Computed values

At the optB88-vdW//rev-vdW-DF2 level, AlH(acac)* → AlH* + acac* on Mo(110) (acac: acetylacetonate) (remark: the same calculation in rev-vdW-DF2 missed its lab check; DFT didn't follow the whole path) shows an activation barrier from the adsorbed reactant of 0.69 eV.
According to optB88-vdW//rev-vdW-DF2, the reaction tmm* → CH2C(CH)CH2* + H* on Ru(10-11) (tmm: trimethylenemethane) (remark: the same calculation in rev-vdW-DF2 missed its lab check) has an activation barrier from the adsorbed reactant of 0.53 eV.